Formula & Space group & Case & Method & Remark & Result \\
\hline
GaLaPd$_{2}$ & P6$_{3}$/mmc & (10$\bar{1}$0) surface, thickness t = 11.4 Å & PET-MAD-S 1.6 (machine-learned potential) & - & specific surface energy 1.54 J/m² \\
AgCl$_{2}$Cs & P4/nmm & (100) surface, thickness t = 12.4 Å & WC & doubtful: it includes the strain energy of another functional's geometry & specific surface energy 0.19 J/m² \\
Mo$_{3}$W$_{4}$ & R3m & - & r2SCAN & - & atomic volume 15.8 Å^3/atom \\
Hf2ZrNi4Si4 & Immm & - & r2SCAN & - & D(E) averaged from about 0.4 eV below to about 0.4 eV above E$_{F}$ 0.343 states/eV per atom; isotropic shear modulus μ (Hill approximation) 122.5 GPa; E$_{Hill}$ 301.4 GPa; Poisson's ratio ν$_{H}$ in the Hill approximation 0.230; polycrystalline longitudinal sound velocity 6.370 km s⁻¹; transverse elastic wave velocity in the polycrystal 3.770 km s⁻¹ \\
TlMnVCl6 & P312 & (11-20) surface, 6.3 Å film & r2SCAN & - & ionization potential (IP) 6.43 eV \\
Ag$_{2}$BaBiP & P4/nmm & Mg on the Ag site (MgAg) (4-fold site), 1 out of 16 & mBEEF & - & D(E) averaged from about 0.4 eV below to about 0.4 eV above E$_{F}$ 0.207 states/eV per atom \\
C$_{6}$Si$_{5}$Ti & R3 & neutral Si vacancy (VSi) (site 1 of 3), 48-atom supercell, referenced to the pure elements & PBEsol & - & formation enthalpy 8.09 eV \\
In$_{2}$NSc$_{6}$ & Fm$\bar{3}$m & neutral Kr interstitial (Kr$_\text{i}$), 36-atom host supercell & r2SCAN & - & D(E) averaged from about 0.4 eV below to about 0.4 eV above E$_{F}$ 0.795 states/eV per atom \\